Calculated properties

clean Ru(0001) compared with amorphous HfO2 with an OH density of 6.7 nm⁻², initial uptake of bis(ethylcyclopentadienyl)ruthenium after the inhibitor (dimethylamino)trimethylsilane (100 Pa; a layer with a one-molecule gap in each cell wherever it stays), precursor at 10 Pa by transition-state theory on r²SCAN+rVV10 (no better than guessing on published processes) (remark: this method missed its lab check on sticking probabilities; first steps on ideal surfaces, not a film's selectivity; one patch of a glass that a learned potential made; this approach missed its lab check on selectivity; uptake on HfO2 is rough; uptake on Ru(0001) may be too high) -> log10 of the Ru(0001)/HfO2 uptake rate ratio at 150 °C 22.6, log10 of the Ru(0001)/HfO2 uptake rate ratio at 250 °C 19.4